At the r2SCAN level, Zr10RhSb5 [I422, tetragonal] shows a lightness (L*) of 73, a CIELAB a* of 4, a b* of 5 and a CIELAB chroma of 7.
At the r2SCAN level, LaMg3Ir2 [C2/m] shows a lightness (L*) of 80, a CIELAB a* of 2, a b* of 2 and a CIELAB chroma of 3.
At the r2SCAN level, Nb5SiB2 T2 phase shows a lightness (L*) of 77, a CIELAB a* of -1, a b* of 3 and a CIELAB chroma of 3.
According to r2SCAN, Sc3Pt3CuGe2 [P-62m, hexagonal] has a lightness (L*) of 73, a CIELAB a* of -3, a b* of -1 and a CIELAB chroma of 3.
According to r2SCAN, CoAl3 [P42/mnm, tetragonal] has a lightness (L*) of 74, a CIELAB a* of -2, a b* of 0.00 and a CIELAB chroma of 2.
According to r2SCAN, Mg4Ag5 [Immm, orthorhombic] has a lightness (L*) of 86, a CIELAB a* of 5, a b* of -3 and a CIELAB chroma of 6.
According to r2SCAN, Ca3Pb [Pm-3m] has a lightness (L*) of 80, a CIELAB a* of -4, a b* of 2 and a CIELAB chroma of 4.
At the r2SCAN level, DyRhSn [P-62m] shows a lightness (L*) of 75, a CIELAB a* of -2, a b* of 0.00 and a CIELAB chroma of 2.
At the r2SCAN level, Y2HfRh5B2 [P4/mbm, tetragonal] shows a lightness (L*) of 73, a CIELAB a* of 3, a b* of 4 and a CIELAB chroma of 5.
According to r2SCAN, CuSeS [P2/m, monoclinic] has a lightness (L*) of 51, a CIELAB a* of 8, a b* of -13 and a CIELAB chroma of 15.
According to r2SCAN, NiAl2 [I4/mcm, tetragonal] has a lightness (L*) of 81, a CIELAB a* of 9, a b* of 11 and a CIELAB chroma of 14.
According to r2SCAN, Mg5Au6Al [Immm] has a lightness (L*) of 94, a CIELAB a* of -1, a b* of 0.00 and a CIELAB chroma of 1.
According to r2SCAN, La3Pd4Cu4 [Immm] has a lightness (L*) of 76, a CIELAB a* of 1, a b* of 5 and a CIELAB chroma of 5.
At the r2SCAN level, W2NiB2 [P4/mbm, tetragonal] shows a lightness (L*) of 78, a CIELAB a* of 2, a b* of 4 and a CIELAB chroma of 4.
According to r2SCAN, V6AuGa [Pm-3] has a lightness (L*) of 82, a CIELAB a* of -1, a b* of 2 and a CIELAB chroma of 2.
At the r²SCAN+rVV10 level, HfPSe [P4/nmm, tetragonal] shows a lightness (L*) of 63, a CIELAB a* of 5, a b* of -4 and a CIELAB chroma of 6.
According to r2SCAN, Mg11Cu4Zn9 [Cmmm] has a lightness (L*) of 93, a CIELAB a* of -1, a b* of 1 and a CIELAB chroma of 2.
At the r2SCAN level, Sc2RuGaC [P4/mmm, tetragonal] shows a lightness (L*) of 75, a CIELAB a* of 6, a b* of -1 and a CIELAB chroma of 7.
At the r2SCAN level, La2NiPd3Al4 [P-4m2, tetragonal] shows a lightness (L*) of 79, a CIELAB a* of 3, a b* of 5 and a CIELAB chroma of 6.
According to r2SCAN, AgCu2GeSe4 [I-42m, tetragonal] has a lightness (L*) of 55, a CIELAB a* of 3, a b* of 1 and a CIELAB chroma of 3.
According to r2SCAN, Hf2Ir2Sn [P4/mbm, tetragonal] has a lightness (L*) of 76, a CIELAB a* of 0.00, a b* of 0.00 and a CIELAB chroma of 0.00.
At the r2SCAN level, LaAgZnGe2 [I-4m2, tetragonal] shows a lightness (L*) of 76, a CIELAB a* of -1, a b* of -3 and a CIELAB chroma of 4.
At the r2SCAN level, LaRhGa4 [Pmma] shows a lightness (L*) of 83, a CIELAB a* of -2, a b* of 5 and a CIELAB chroma of 5.
According to r2SCAN, Ca2Ir4InSn3 [P-4m2, tetragonal] has a lightness (L*) of 80, a CIELAB a* of -2, a b* of 6 and a CIELAB chroma of 6.